{"compound": "short-circuited VN(111)/Hf0.5Zr0.5O2(001)/VN(111) capacitor with a polar Pca2_1 film and V-terminated electrodes", "system": "8 cation planes thick, ordered alloy, rock-salt VN strained to fit the film, abrupt single-domain model, polarization counted from cubic fluorite, polarized from bottom to top, with one O moved from the film's outermost layer into the electrode at the top interface, one per 79 Å², neutral cell", "method": "r2SCAN+rVV10", "remark": "not checked against measurements; an electrode reconstructed; the vacancy moved or changed its form; the defect may be spread over several sites", "distance from the moved O to the nearest N (after relaxation) [Å]": 2.68}